DFT results

- ZrPt2Se6 in P-3m1, Hf substituting for Zr, 1 in 4: rev-vdW-DF2 substitution energy 0.1 eV
- ZrSnO4 in C2/c: GGA-PBEsol formation energy -2.6 eV/atom